| crystal | symmetry | system | theory | result |
|---|---|---|---|---|
| CaAg2S4 | I4_1/a, tetragonal | - | BEEF-vdW | E_form -0.52 eV per atom |
| KNaAg2C4N4 | P2/m | at 2 GPa | PET-OMat-S (machine-learned potential) | mean atomic volume 18.3 Å³ per atom |